{"formula": "Zn substituted at the Ta position in non-crystalline Ni50Ta50", "case": "site average", "xc": "r2SCAN", "remark": "this method missed its lab check; a learned potential made the glass; only 2 sites gave a value; sites were chosen for an easy hop of the host's atom", "activation energy of the vacancy hop relative to Ta's own (barrier difference less binding) [eV]": 0.17}